DFT results

compound; space group; case; method; result
K1 Nb2 O6 Rb1; R3m; -; r²SCAN+D3(BJ)-ATM; electron effective mass 0.88 mₑ
Au1 Ga1 S2; I-42d; lattice fixed to that of AgGaS2; r2SCAN; computed minimum vertical band gap 0.332 eV